We ran DFT (r2SCAN) on MgZnHgO$_{3}$ in P2/m (-2% axial strain in the [001] direction) (remark: doubtful: two programs disagree under PBEsol) and found that its min. Hg–1NN distance is 1.983 Å and its distance from Hg to its farthest first-shell neighbor is 1.985 Å.